DFT results

1. Na3Cd2RuO6 (C2/m, no. 12): r²SCAN VB1–VB2 splitting in the spin channel of the VBM 0.04 eV
2. VSiO3 (C2/c, no. 15): r2SCAN+U magnetic moment 0.00 Bohr magnetons per atom